DFT results

When the etch step (*O)3Si(OH) + COF2(g) → (*O)3SiF + COF(OH)(g) (COF2 replacing OH) on amorphous SiO2 with 4.1 OH per nm² (at a site where one Si atom starts bonded to O at 1.59, O at 1.61, O at 1.64, O at 1.65 Å, 1.45 nm² cell) is calculated with ωB97M-V//r2SCAN+rVV10 with a CCSD(T) cluster correction (remark: r2SCAN+rVV10 missed its lab check on barriers; one patch of a glass that a learned potential made; one site of one small amorphous model; the surface is metastable, as it has a lower form), the activation energy Ea, referenced to the adsorbed state is 1.65 eV, the transition state energy with respect to the separated reactants is 1.19 eV and the reverse reaction barrier with the products still adsorbed is 2.28 eV. When the reaction H* + H* → H2(g) (recombinative desorption) at the two atoms of the upper terrace's last dimer (Si-H and Si-H) on otherwise bare Si(001)-2×1 surface with rebonded SB-type steps (lateral cell area of 4.73 nm²) is calculated with RPBE//r2SCAN+rVV10 (remark: r2SCAN+rVV10 missed its lab check on barriers; the steps were kept buckled, though a level form with spins is lower in some methods), the forward activation energy is 2.27 eV and the reverse activation barrier measured from the adsorbed final state is 0.64 eV.